Compound  Space group  Method  Magnetic moment per atom [μB per atom]
BaMnWO₆  #149  r2SCAN  0.33
Pb3MnBi2O9  P-3m1  PBEsol  0.21
GdAu₂Pb  #225  r2SCAN+SOC  1.77
NiCo₆Al  #123  HSE06  1.39